DD-RSH-CAM predicts that a Bi-for-Sn substitution (Bi_{Sn}) in Sn₂ZrF₈ in #12 (1 in 6) has a calculated gap between filled and empty levels of 4.035 eV and a net spin moment of the cell of 1 μB.